First-principles data

When CaGe5P6Se17S (space group Pc) is calculated with r²SCAN+rVV10, the volume per atom is 25 Å³/atom.

We ran r²SCAN+rVV10 on dimorphite (As4S3) and found that its calculated density is 3.57 g/cm³, its decomposition energy (negative if stable) is 21 meV atom⁻¹ and its atomization energy per atom is 3.19 eV atom⁻¹. In the lab, As4S3 (Pnma) shows a density of 3.51 g/cm³ (dimorphite I).

We ran DFT (r2SCAN) on a (10-14)-oriented SrNi2Ge surface (space group R-3m) (spin-unpolarized) and found that its E_surf is 1.1 J/m2.

We ran Boltzmann equation in PET-OMat, on a structure that the potential relaxed and DFT didn't on CsFe11O17 (space group P63/mmc) (temperature: 300) and found that its off-diagonal share of the lattice thermal conductivity at 300 K in an MLIP-based BTE calculation is 14.15 %, its proportion of heat-carrying phonon scattering due to 4-phonon interactions at 300 K (Peierls-Boltzmann equation, machine-learning force field) is 6.3 %, its phonon mean free path at 50% cumulative lattice thermal conductivity at 300 K (BTE, machine-learning potential) is 19.1 nm, its aa component of the lattice thermal conductivity tensor at 300 K (phonon Boltzmann equation, ML interatomic potential) is 3.20 W/(m·K), its lattice thermal conductivity along the b axis at 300 K from the Boltzmann transport equation with a machine-learning potential is 3.20 W/(m·K) and its lattice contribution to the c-axis thermal conductivity at 300 K from Boltzmann transport theory with a machine learning potential (MLP) is 2.85 W/(m·K).

When Cu2BeSiO4 (space group Pc) is calculated with DFT (r2SCAN), the formation energy is -1.9 eV atom⁻¹.

We ran r²SCAN+rVV10 on BiScTe3 (space group Pnma) and found that its formation energy is -0.8 eV atom⁻¹.

We ran hybrid DFT (HSE06) on TiS2 (space group Cmce) and found that its theoretical E_gap is 0.5 eV. In the lab, TiS2 (C6 (CdI2 type), P-3m1) shows an optical gap of 0.7 eV (298 K, near-stoichiometric, slightly Ti-rich).

We ran DFT (r2SCAN) on Rh8Zn3Si5 (space group R3) (spin-orbit: if heavy) and found that its phonon-limited resistivity at 300 K along the most conductive direction (r2SCAN, with any spin-orbit correction) is 62.83 micro-ohm cm, its resistivity anisotropy ρ_max/ρ_min (r2SCAN, with any spin-orbit correction) is 1.04, its phonon contribution to the resistivity at 77 K from Ziman's formula with the r2SCAN functional and any spin-orbit coupling (SOC) correction is 10.18 micro-ohm cm, its (1/ρ)(dρ/dT) of the phonon-limited resistivity at 300 K in r2SCAN with any SOC correction is 0.366 % per K, its τ_Drude (300 K, r2SCAN, SOC-corrected where applicable) is 7.3 fs and its ωp (r2SCAN + SOC correction, if any) is 3.22 eV.

When Ta3GaAl (space group Cmmm) (spin-orbit: if heavy) is calculated with Ziman's formula (on r²SCAN's electron-phonon coupling, with PBEsol's spin-orbit correction), the (1/ρ)(dρ/dT) of the phonon-limited resistivity at 300 K in r2SCAN with any SOC correction is 0.362 % per K.

We ran linear response in r²SCAN on LaZn2 (space group Imma) and found that its electron-phonon mass enhancement parameter λ is 0.99.

We ran DFT (r2SCAN) on the (0001) surface of Na2LiTaNb2O6 (space group P63/mmc) (remark: may be polar) and found that its E_surf is 1.1 J/m2.

We ran r²SCAN's bands fitted to HSE06's (with spin-orbit coupling) on AgMg2InSe4 (space group Cm) and found that its bandgap of the input band structure (HSE06 with SOC) is 1.15 eV.

We ran DFT (r2SCAN) on Au2SnSb (space group Pmn21) and found that its r.m.s. velocity on the Fermi surface is 6.91 10⁵ m/s, its plasma frequency for light polarized along a is 4.94 eV, its unscreened plasma frequency along b is 3.35 eV and its plasma frequency ωp along c is 3.73 eV.

We ran DFT (r2SCAN) on BaAg2GeS4 (space group I222) and found that its magnetic moment per atom is 0.0 μB/atom.

We ran hybrid DFT (HSE06) on Be3MoN4 (space group P-43m) and found that its theoretical Eg^dir is 3.88 eV, its calculated density is 4.24 g/cm³ and its decomposition energy (negative if stable) is 126 meV atom⁻¹.

We ran DFT (r2SCAN) on CaO2 (space group Cmce) and found that its calculated density is 3.18 g/cm³, its decomposition energy (negative if stable) is 32 meV atom⁻¹ and its atomization energy per atom is 4.72 eV atom⁻¹. Experimentally, CaO2 (I4/mmm) has a density of 3.23 g/cm³.